DFT results

beryllium zinc selenide (BeZnSe2) (R-3m) | r²SCAN | near-Fermi-level density of states (DOS, window half-width ≈ 0.2 eV) 0.139 states/eV per atom
Au-Pd-Sn compound AuPd2Sn (P3m1), on the lattice of AuAg2Sn | LDA | near-Fermi-level density of states (DOS, window half-width ≈ 0.2 eV) 0.658 states/eV per atom | ⟨vF⟩ 4.332 10⁵ m/s
palladium platinum boride (PdPt3B2) (Pm) | LDA (remark: doubtful: it includes the strain energy of another functional's geometry) | ΔE_mix vs. Pnnm Pd2B and Pnnm Pt2B -14.18 meV/atom
cesium yttrium tin chloride (CsYSnCl6) (P312), -2.25% biaxial strain in the (0001) plane, other dimensions held | HSE06 | computed minimum direct energy gap 4.896 eV
Nb-Cu-Al compound NbCu2Al (P4mm) | HSE03 | near-Fermi-level density of states (DOS, window half-width ≈ 0.2 eV) 0.310 states/eV per atom | ⟨vF⟩ 6.665 10⁵ m/s
Cs2KRbAu2P2 (Pm), at 8 GPa | HSE06 | longest P bond length in the first coordination shell 2.380 Å | relative volume variation -20.85 %
Cs2CdZn2O4 (C2/m) | HSE06 | D_calc 5.946 g/cc | mean NN distance 2.245 Å | lattice parameter a 14.41 Å | lattice parameter b 3.466 Å | unit-cell parameter c 6.648 Å | conventional-cell β 105.5 degrees
Ta-V-Pd compound TaVPd10 (C2/m) | LDA | magnetic moment 0.10 μB/atom
MgCdRh2N2 (P4/mmm) | HSE12s | near-Fermi-level density of states (DOS, window half-width ≈ 0.2 eV) 0.374 states/eV per atom | Voigt–Reuss–Hill shear modulus 58.82 GPa | E_VRH 156.2 GPa | elastic stiffness constant C11 171.5 GPa | elastic stiffness constant C12 73.16 GPa | elastic stiffness constant C13 107.5 GPa
Sr-La-Cu-In compound SrLaCuIn (F-43m), on the lattice of SrLaAuIn | HSE12s | near-Fermi-level density of states (DOS, window half-width ≈ 0.2 eV) 0.677 states/eV per atom | ⟨vF⟩ 4.194 10⁵ m/s
Ta-Ni-Al compound TaNi3Al2 (P4/mmm) | HSE06 | near-Fermi-level density of states (DOS, window half-width ≈ 0.2 eV) 0.505 states/eV per atom
NbFePt2 (P4/mmm) | r²SCAN | near-Fermi-level density of states (DOS, window half-width ≈ 0.2 eV) 0.859 states/eV per atom | ⟨vF⟩ 2.585 10⁵ m/s | electron spin polarization in an energy window around EF -4.68 % | largest on-site spin moment 2.589 Bohr magnetons
Ca3SiO (Imma) | PBEsol+D3(BJ) | ΔEf -1.67 eV atom⁻¹
CdMg2SeTe2 (C222) | HSE06 (remark: without LO-TO splitting) | highest Γ-point phonon frequency 302 cm^-1
cobalt iridium germanide (CoIrGe2) (Pmc2_1) | r²SCAN+rVV10 | ΔEf -0.21 eV atom⁻¹
Cu3AgCl4 (I-42m), -1.6% biaxial strain in the (001) plane | HSE06 | computed minimum direct energy gap 2.173 eV | energy relative to the unstrained structure 0.887 meV/atom | mean biaxial stress (tension positive) -0.411 GPa